Fe3 Zr1 [Pm-3m], (100)-oriented surface / r2SCAN meta-GGA / specific surface energy 1.74 J m-2
Cu2 O1 Zr3 [P4132], (111)-oriented surface / r2SCAN+rVV10 / specific surface energy 1.89 J m-2
Hg1 La1 Sn2 [P4/mmm] / r2SCAN meta-GGA / magnetic moment 0.00 μ_B/atom
Ho6 Sc1 Se8 [Fm-3m] / r2SCAN meta-GGA (remark: 4f levels left out) / calculated VBM–CBM gap 0.00 eV
As1 In3 S1 Se2 [Cm], (001)-oriented surface / r2SCAN+rVV10 (remark: perhaps lowered by a distortion) / specific surface energy 0.57 J m-2
C2 Si1 Ta4 [Cmcm] / isotropic Eliashberg theory in r2SCAN / superconducting critical temperature Tc (isotropic Migdal–Eliashberg, r2SCAN) 0.8 K
orthorhombic bismuth vanadium tetraoxide, (001)-oriented surface / r2SCAN+rVV10 / specific surface energy 0.66 J m-2
La4 O22 Si4 Ti5 [C2/m] / HSE06 hybrid DFT / calculated smallest direct gap 1.34 eV / density ρ 4.92 g cm⁻³ / decomposition energy ΔEd (compound minus competing phases) -4 meV per atom
sarcopside-type trinickel bis(orthophosphate) / Boltzmann equation in r2SCAN+U (remark: without scattering by spins) / κ_lat anisotropy ratio (max/min) at 300 K from BTE calculations using r2SCAN with a Hubbard U correction 1.68 / smallest principal value of the lattice thermal conductivity tensor at 300 K from the Boltzmann transport equation with r²SCAN+U 6.10 W/mK / orientation-averaged phonon thermal conductivity at T = 300 K from r²SCAN+U Boltzmann transport calculations 8.43 W/mK / orientationally averaged lattice contribution to the thermal conductivity for a crystallite size of 20 nm at 300 K (DFT+U, r2SCAN functional) 3.1 W/mK
O3 Si1 Zr1 [R-3] / r2SCAN+U+rVV10 / magnetic moment 0.00 μ_B/atom
Ag1 Mn4 Se8 [F-43m] / r2SCAN meta-GGA (remark: without scattering by electrons or spins; metallic, and in good metals electrons carry most of the heat; the lattice part leaves out scattering by electrons, so may be too high) / phononic thermal conductivity κph parallel to the crystallographic a axis at 300 K from the BTE at the r2SCAN level 2.77 W/mK / κ_lat,b (300 K, BTE, r2SCAN) 2.77 W/mK / κL along c at 300 K (r2SCAN-BTE) 2.77 W/mK / isotopically pure average lattice thermal conductivity at 300 K (r2SCAN, BTE) 2.80 W/mK / lattice thermal conductivity along the most conductive direction at 300 K (BTE, r2SCAN) 2.77 W/mK
chalcopyrite GaAlAs2 [I-42d] / QSGW with the vertex / vertex-corrected QSGW band gap 2.40 eV / smallest direct gap in vertex-corrected quasiparticle self-consistent GW 2.40 eV
ordered Rb0.25Na0.75Ag2 [P3m1] / r2SCAN meta-GGA / B0 46 GPa
Be1 Rh6 Th2 [Fm-3m] / r2SCAN meta-GGA / density ρ 12.31 g cm⁻³ / decomposition energy ΔEd (compound minus competing phases) -20 meV per atom / cohesive energy of the solid 6.18 eV atom⁻¹ / DOS at the Fermi level 0.85 per eV per atom
Hf5 Na4 O12 [P-3m1] / HSE06, on the structure from r2SCAN / ε∞ (HSE06) 3.33
Cd1 Ga4 Sb4 Se1 [Imm2] / rev-vdW-DF2 / formation enthalpy -0.20 eV atom⁻¹
orthorhombic triiron boride [Pnma] / r2SCAN meta-GGA / formation enthalpy -0.17 eV atom⁻¹
Ti3CO3 [P21/m] / r2SCAN meta-GGA / density ρ 4.54 g cm⁻³ / decomposition energy ΔEd (compound minus competing phases) 27 meV per atom / cohesive energy of the solid 6.86 eV atom⁻¹ / DOS at the Fermi level 0.25 per eV per atom
O4 Si1 V1 [I41/amd] / r2SCAN meta-GGA / V/N 9.5 Å3/atom
calcium wolframate [I41/a] / r2SCANh / calculated smallest direct gap 5.53 eV / calculated SOC-corrected band gap 5.49 eV / density ρ 6.16 g cm⁻³ / decomposition energy ΔEd (compound minus competing phases) -138 meV per atom; vs observed: density = 6060 kg/m³
Ce3 Sn5 [Cmcm], (110)-oriented surface / r2SCAN meta-GGA / vacuum work function 3.73 eV
CaRh6B4 [P6/mmm] / r2SCAN, Reuss's bound at 300 K / bulk modulus in the Reuss approximation at T = 300 K from the r2SCAN meta-GGA 187.6 GPa
Pb3CdSe4 [R-3m] / HSE06 hybrid DFT / calculated smallest direct gap 0.90 eV
alpha-titanium(II) oxide [C2/m], (101)-oriented surface / r2SCAN meta-GGA / vacuum work function 2.73 eV; vs observed: TiO (phase not stated): work function = 4.7 eV (photoemission spectroscopy)